Calculated properties

With PBE, we obtain for γ-TiCu (100) (P4/nmm, No. 129) (10.9 Å thin film) a density of states within about 0.2 eV of the Fermi energy of 0.874 states/eV per atom.

With AM05, we obtain for the (001) surface of MnP-type NiSi (Pnma) (5.6 Å film) a density of states within about 0.2 eV of the Fermi energy of 0.609 states/eV per atom.

With PBEsol, we obtain for SrPdPtAs2 (P4/nmm, No. 129) a density of states within about 0.2 eV of the Fermi energy of 0.559 states/eV per atom, a Voigt–Reuss–Hill shear modulus of 33.37 GPa, a Young's modulus (Voigt–Reuss–Hill average) of 91.00 GPa, a c11 of 145.9 GPa, a c12 of 84.33 GPa and a c13 of 95.12 GPa.

Calculations on the (100) surface of LaCuSbO (P4/nmm) (8.2 Å film) with revPBE yield a density of states within about 0.2 eV of the Fermi energy of 0.367 states/eV per atom.

Calculations on Ti2NbN3 (001) (Immm, No. 71) (18.2 Å thin film) with PBE yield a density of states within about 0.2 eV of the Fermi energy of 0.426 states/eV per atom.

Calculations on the (111) surface of Rh (Fm-3m) (8.8 Å film) with vdW-DF-C09 yield a density of states within about 0.2 eV of the Fermi energy of 1.623 states/eV per atom.

With PBEsol, we obtain for the (001) surface of rock-salt TiN (Fm-3m) (8.4 Å film) a density of states within about 0.2 eV of the Fermi energy of 0.518 states/eV per atom.

With revPBE, we obtain for IrMoO5 (010) (Amm2, No. 38) (5.9 Å thin film) a density of states within about 0.2 eV of the Fermi energy of 0.402 states/eV per atom.

With PBEsol, we obtain for TiS (P-6m2, No. 187) (remark: doubtful) a density of states within about 0.2 eV of the Fermi energy of 0.200 states/eV per atom.

With PBE, we obtain for TiMo (C2/m, No. 12) a density of states within about 0.2 eV of the Fermi energy of 1.348 states/eV per atom.

With LDA, we obtain for VS2 (R-3m, No. 166) a density of states within about 0.2 eV of the Fermi energy of 0.703 states/eV per atom and an average Fermi velocity of 3.270 10⁵ m/s.

Calculations on a film with its surfaces parallel to the (0001) planes of Ag2In3 (ca. 12 Å thick, outermost indium exchanged for tin) with LDA (remark: doubtful) yield a density of states within about 0.2 eV of the Fermi energy of 0.309 states/eV per atom.

Calculations on hexagonal VSi2 (0001) (12.6 Å thin film) with LDA yield a density of states within about 0.2 eV of the Fermi energy of 0.775 states/eV per atom, a spin polarization near the Fermi level of -1.73 % and a maximum local spin moment of 0.552 Bohr magnetons.

With PBEsol, we obtain for hexagonal antiperovskite NaBa3N (11-20) (12.5 Å thin film) a density of states within about 0.2 eV of the Fermi energy of 0.820 states/eV per atom.

Calculations on IrCuAl2 (110) (Cmme, No. 67) (4.3 Å thin film) with PBE yield a density of states within about 0.2 eV of the Fermi energy of 0.586 states/eV per atom.

Calculations on a sheet of MoReS4 (C2/m) (1 layer) with LDA yield a density of states within about 0.2 eV of the Fermi energy of 0.519 states/eV per atom.